DFT results

Compound & Space group & Method & net magnetization [Bohr magnetons per atom] \\
\hline
Co$_4$Cu$_3$ & I4/mmm, No. 139 & mBEEF & 1.0 \\